{"formula": "trigonal RbSnInCl6 (rubidium tin indium chloride)", "sg": "P312, No. 149", "xc": "HISS", "incompressibility [GPa]": 14}
{"formula": "tetragonal Cs2Na2Mg4AsP3", "sg": "I4mm, No. 107", "xc": "PBEsol", "incompressibility [GPa]": 23}
{"formula": "orthorhombic Ta2CuRuNi2Ga2", "sg": "C222, No. 21", "xc": "r2SCAN", "incompressibility [GPa]": 209}
{"formula": "TaRu5Al4", "sg": "P4/mmm", "xc": "HSE06", "incompressibility [GPa]": 234}
{"formula": "hexagonal Ru-Zn-Ga compound RuZn2Ga", "sg": "P63/mmc, No. 194", "xc": "PET-OMat-S (machine-learned potential)", "incompressibility [GPa]": 109}
{"formula": "tetragonal Ca-Pd-Sn compound CaPd2Sn", "sg": "P4/mmm, No. 123", "xc": "HSE06", "incompressibility [GPa]": 88}
{"formula": "Rb2Mg2SbBi", "sg": "P4mm", "xc": "PBEsol", "incompressibility [GPa]": 21}
{"formula": "monoclinic Ga2In2N3As", "sg": "Cm, No. 8", "xc": "PET-OMat-S (machine-learned potential)", "incompressibility [GPa]": 88}
{"formula": "tetragonal Ir-In-Al compound Ir3InAl2", "sg": "P4/mmm, No. 123", "xc": "PBEsol", "incompressibility [GPa]": 224}
{"formula": "tetragonal Ti-W-Ru compound Ti2W2Ru", "sg": "I4/mmm, No. 139", "xc": "PBEsol", "incompressibility [GPa]": 234}
{"formula": "triclinic Hg2Zn3CdSe6 (mercury zinc cadmium selenide)", "sg": "P1, No. 1", "xc": "PBEsol", "incompressibility [GPa]": 58}
{"formula": "trigonal NaLiZnSe2 (sodium lithium zinc selenide)", "sg": "P3m1, No. 156", "xc": "PBEsol", "incompressibility [GPa]": 36}
{"formula": "trigonal SrNbSbO6", "sg": "P312, No. 149", "xc": "PBEsol", "incompressibility [GPa]": 95}
{"formula": "BaPdCuSi", "sg": "R3m", "xc": "PBEsol", "incompressibility [GPa]": 67}
{"formula": "Zr4Sn2CN", "sg": "P-3m1", "xc": "HSE06", "incompressibility [GPa]": 147}
{"formula": "rhombohedral Y-Ru-Cu compound Y2Ru3Cu", "sg": "R-3m, No. 166", "xc": "PBEsol", "incompressibility [GPa]": 164}